{"compound": "a-SiO2 with an OH site density of 4.1 sites/nm²", "system": "reaction O-[C4H12NSi]* + Hf(MeCp)2Me(OMe) → O-Hf(MeCp)2(OMe)* + [C4H12NSi]Me (Hf(MeCp)2Me(OMe) = methoxo(methyl)bis(methylcyclopentadienyl)hafnium) at a full inhibitor layer of bis(dimethylamino)dimethylsilane (bound by SiMe2(NMe2)2 + H* → SiC4H12N* + C2H7N; 2.1 per nm²), 10 Pa gas pressure, 1.45 nm² cell", "method": "transition-state theory on HSE06-D3(BJ)//r2SCAN+rVV10", "remark": "not checked against measurements; a higher saddle may lie on the way; an unconfirmed saddle; one patch of a glass that a learned potential made; the slab has a lower form; with estimated vibrations", "log10 of the rate constant of the reaction from the adsorbed state in s⁻¹ (250 °C)": -16.2}
{"compound": "amorphous Si3N4 film surface with NH2 and NH site densities of 4.3 and 4.3 nm⁻², respectively", "system": "reaction Mo(CO)6 → Mo(CO)5* + CO at a full inhibitor layer of acetic acid (bound by AcOH + NH2* → C2H3O2* + NH3; 4.3 per nm²), 10 Pa gas pressure, 1.16 nm² cell", "method": "transition-state theory on ωB97M-V//r2SCAN+rVV10", "remark": "not checked against measurements; its edge-sharing tetrahedra may be unusually reactive; one patch of a glass that a learned potential made; the slab has a lower form; with estimated vibrations", "log10 of the rate constant of the reaction from the adsorbed state in s⁻¹ (250 °C)": -4.9}